crystal	symmetry	system	method	remark	result
interstitial O in amorphous InGaZnO4 of low density (4.75 g/cm³)	-	at a site where it rests at charge 0 as a peroxide ion, with O bonded to Ga at 1.89 Å, In at 2.15 Å, and O bonded to Zn at 2.05 Å, In at 2.22 Å, Fermi level at the conduction band minimum, against ½O2	HISS	a learned potential made the glass; not checked against measurements, and a related check on crystals missed; a single hole may be bound too weakly; one site in one model; includes a lasting rearrangement of the glass; a lower form of another sort isn't counted	formation energy in charge state -1 0.09 eV
alpha-quartz SiO2	P3221	Tc on Si's site, in its lowest form at each charge	HSE	the supercell may bias an open shell's anisotropy; not checked against measurements	rate of change of the formation energy with equibiaxial tensile strain in (001), charge -1, Fermi level at the top of the valence band -101 meV/%; strain derivative of the defect formation energy for uniaxial stress along [100] (tensile strain positive), charge state -1, E_F at the VBM, minimum over defect orientations -71 meV/%; max ∂E_form/∂ε for [100] uniaxial stress, tension positive, maximum taken over orientations, charge state q = -1, ε_F = VBM -9 meV/%
chlorinated monoclinic HfO2(-111), with 2.3 terminal Cl and 6.9 bridging Cl per nm²	-	reaction Cl* + SiMe3(NMe2) → NMe2* + SiMe3Cl (SiMe3(NMe2) = (dimethylamino)trimethylsilane), 1.31 nm² cell, gas at 10 Pa	transition-state theory on r2SCAN+rVV10	this method missed its lab check on sticking probabilities; includes the strain of a crowded layer	E_a(from adsorbed state, 250 °C) in the Arrhenius rate law 3.03 eV; log10 of the pre-exponential factor for the reaction from the adsorbed state in s⁻¹ at 250 °C 9.8; log10(k/s⁻¹) from the adsorbed state at 250 °C -19.4; log10 of the back-reaction rate constant in s⁻¹ at 250 °C -12.9; log10 of the reactive sticking coefficient at 250 °C -32.9
Ru adatom on Ru(0001) at a B step with a triangular microfacet and Sn at every third edge site	-	-	r2SCAN+rVV10	this method missed its lab check on metal adatoms; the program warned about an electronic state; functionals disagree on its spin; the slab's magnetism may be an artefact; the added element's arrangement is assumed	adatom binding energy at the foot of the step, relative to the free atom (negative if bound) -5.791 eV